crystal & system & functional & remark & result \\
\hline
gas-phase protolysis NbCp(CO)4 + HCOOH → Nb(HCOO)(CO)4 + CpH & - & ωB97M-V//ωB97X-D3(BJ) & this method missed its lab check on transition metals' reaction enthalpies & reaction enthalpy ΔH$_{r}$ (298 K) 93.5 kJ mol⁻¹; ΔG$_{rxn}$ (100 °C, 1 bar) 91.6 kJ mol⁻¹; ΔG$_{rxn}$ (200 °C, 1 bar) 91.0 kJ mol⁻¹; ΔG$_{rxn}$ (300 °C, 1 bar) 90.4 kJ mol⁻¹; ΔG$_{rxn}$ (400 °C, 1 bar) 89.7 kJ mol⁻¹ \\
the gas-phase protolysis Ta(CH3)3(OH)Cl + H2O → Ta(CH3)3(OH)2 + HCl & - & PW6B95-D3(BJ)//ωB97X-D3(BJ) & the same calculation in ωB97M-V missed its lab check on transition metals' reaction enthalpies & reaction enthalpy ΔH$_{r}$ (298 K) 20.5 kJ mol⁻¹ \\
Ir(hfac)(CO) + H$_{2}$O → IrH(hfac)(OH)(CO) (gas phase, oxidative addition) & hfac: hexafluoroacetylacetonate & PW6B95-D3(BJ)//ωB97X-D3(BJ) & the same calculation in ωB97M-V missed its lab check on transition metals' reaction enthalpies & reaction enthalpy ΔH$_{r}$ (298 K) -109.4 kJ mol⁻¹ \\
the gas-phase ligand exchange Ir(hfac)(CO)2 + BH3 → IrH(CO)2 + BH2OC(CF3)(CHC(CF3)(O)) & hfac: hexafluoroacetylacetonate & PBE0-D3(BJ)//ωB97X-D3(BJ) & not checked against measurements & reaction enthalpy ΔH$_{r}$ (298 K) 23.6 kJ mol⁻¹ \\
homogeneous gas reaction in which MoH$_{2}$Cl$_{3}$ and BH$_{3}$ swap ligands to yield MoH$_{3}$Cl$_{2}$ and BH$_{2}$Cl & - & CCSD(T)//ωB97X-D3(BJ) & not checked against measurements & reaction enthalpy ΔH$_{r}$ (298 K) 3.1 kJ mol⁻¹ \\
gas-phase ligand exchange Nb(N(CH$_{3}$)$_{2}$)5 + Si$_{2}$H$_{6}$ → NbH(N(CH$_{3}$)$_{2}$)4 + CH$_{3}$N(CH$_{3}$)SiH$_{2}$SiH$_{3}$ & - & PW6B95-D3(BJ)//ωB97X-D3(BJ) & not checked against measurements & reaction enthalpy ΔH$_{r}$ (298 K) 26.3 kJ mol⁻¹ \\
the gas-phase ligand exchange Ta(CH3)2I3 + Al(CH3)3 → Ta(CH3)3I2 + Al(CH3)2I & - & ωB97M-V//ωB97X-D3(BJ) & not checked against measurements & reaction enthalpy ΔH$_{r}$ (298 K) -23.7 kJ mol⁻¹; ΔG$_{rxn}$ (100 °C, 1 bar) -26.4 kJ mol⁻¹; ΔG$_{rxn}$ (200 °C, 1 bar) -27.4 kJ mol⁻¹; ΔG$_{rxn}$ (300 °C, 1 bar) -28.4 kJ mol⁻¹; ΔG$_{rxn}$ (400 °C, 1 bar) -29.5 kJ mol⁻¹ \\
gas-phase protolysis TaH3Cp2 + PH3 → TaH3(PH2)Cp + CpH & - & PBE0-D3(BJ)//ωB97X-D3(BJ) & the same calculation in ωB97M-V missed its lab check on transition metals' reaction enthalpies & reaction enthalpy ΔH$_{r}$ (298 K) 206.0 kJ mol⁻¹ \\
gas-phase protolysis Ni(CH2CHCH2)2 + CH3C(O)OH → Ni(CH2CHCH2)(CH3C(O)O) + CH3CHCH2 & - & r2SCAN-D4//ωB97X-D3(BJ) & the same calculation in ωB97M-V missed its lab check on transition metals' reaction enthalpies & reaction enthalpy ΔH$_{r}$ (298 K) -31.9 kJ mol⁻¹ \\
gas-phase ligand exchange via proton transfer IrCl3 + (CH3)2NNH2 → Ir(CH3N(CH3)NH)Cl2 + HCl & - & PW6B95-D3(BJ)//ωB97X-D3(BJ) & the same calculation in ωB97M-V missed its lab check on transition metals' reaction enthalpies; strong spin-orbit coupling is left out & reaction enthalpy ΔH$_{r}$ (298 K) -86.3 kJ mol⁻¹ \\
homogeneous gas reaction in which W(CH$_{3}$)$_{3}$Cl$_{3}$ and Al(CH$_{3}$)$_{3}$ swap ligands to yield W(CH$_{3}$)$_{4}$Cl$_{2}$ and Al(CH$_{3}$)$_{2}$Cl & - & ωB97M-V//ωB97X-D3(BJ) & not checked against measurements & reaction enthalpy ΔH$_{r}$ (298 K) -62.6 kJ mol⁻¹; ΔG$_{rxn}$ (100 °C, 1 bar) -60.9 kJ mol⁻¹; ΔG$_{rxn}$ (200 °C, 1 bar) -60.7 kJ mol⁻¹; ΔG$_{rxn}$ (300 °C, 1 bar) -60.5 kJ mol⁻¹; ΔG$_{rxn}$ (400 °C, 1 bar) -60.3 kJ mol⁻¹ \\
gas-phase conversion of Ru(trimethylenemethane)(CO)$_{2}$ to RuH(SiCl$_{3}$)(trimethylenemethane)(CO)$_{2}$ by oxidative addition of SiHCl$_{3}$ & tmm: trimethylenemethane & PW6B95-D3(BJ)//ωB97X-D3(BJ) & the same calculation in ωB97M-V missed its lab check on transition metals' reaction enthalpies; a species has a lower, rearranged form; the bond is only partly broken in the product & reaction enthalpy ΔH$_{r}$ (298 K) -119.2 kJ mol⁻¹ \\